{"compound": "HCl-induced splitting of In(OH)2(H2O)-NHIn(OH)2(H2O) (InN model cluster) at its In–N bond under aqueous conditions", "system": "3 further explicit waters, etchant at 1 mol/L, its parts already together, a path on which the metal first binds the new group", "method": "ωB97M-V/C-PCM//B3LYP-D4", "remark": "this method missed its lab check; the metal has fewer neighbors than in many solids, so may react far more easily than its film; the metal may hold too few waters; ωB97M-V's barriers on metals are below measured ones; forms with a further bridge, which can be much lower, were left out", "Gibbs free energy barrier at 25 °C (largest rise from the reactants or any preceding minimum) [kJ/mol]": 63.0, "log10 of the reaction rate per bond in 1/s from the Eyring equation at 25 °C with the preassociated etchant complex at 1 M": 1.8}